{"compound": "Zn impurity at the bcc W Σ5 (210)[001] symmetric tilt GB", "system": "solute in place of W, solute density per area 1.11 nm⁻²", "method": "r²SCAN", "minimum Zn–W separation [angstrom]": 2.51, "Bader partial charge on the Zn solute [e]": -0.37, "normal expansion relative to the clean grain boundary [angstrom]": -0.02}